DFT results

| Formula | Symmetry | Case | Method | Remark | Result |
|---|---|---|---|---|---|
| rhombohedral BiMn₂SbO₆ | R3 | Pt substitutional on Mn (Pt_Mn) (site 1 of 2), sublattice concentration 1/6 | PBE | - | substitution energy E_sub 3.94 eV |
| hexagonal TaWTe₄ | P6̄m2 | neutral vacancy on the Te sublattice (V_Te) (next to 3 W), 24-atom supercell, referenced to the pure elements | PET-MAD-S 1.6 (machine-learned potential) | doubtful: it includes the strain energy of another functional's geometry | defect formation enthalpy ΔHf 3.12 eV |
| Li2CrO4 | Cmcm | neutral Li vacancy (6-fold site), 28-atom cell | r2SCAN+rVV10 | doubtful | net spin magnetic moment per cell 0.988 μ_B |
| orthorhombic nickel trialuminide | Cmmm | Si substitutional on Al (Si_Al) (next to 10 Al and 2 Ni), sublattice concentration 1/24 | PBEsol | - | DOS within ~0.4 eV of EF 0.423 states/eV per atom |